Calculated properties

cubic S3SeZn4 (#215), Sc replacing Zn (ScZn), ordered alloy / DFT (r2SCAN) / QTAIM charge of the Sc atom with the defect in the +1 charge state: 1.84 e